First-principles data

With DFT-r2SCAN, we obtain for an O atom (bonded to 1 Ga and 2 Zn; 3.27 Å from the defect) at an O vacancy (charge 0; the missing O was bonded to 1 Ga and 2 Zn; nearest metals Zn at 1.7 Å, Ga at 1.9 Å, Zn at 2.5 Å, Zn at 3.3 Å and Ga at 3.8 Å) in a-InGaZnO4 at a low density of 5.53 g/cm³ (remark: such values missed their lab check; a learned potential made the glass; it may ionize in a larger cell) a ¹⁷O quadrupolar coupling constant C_Q of 5.13 MHz and an electric-field-gradient (EFG) asymmetry η of 0.42.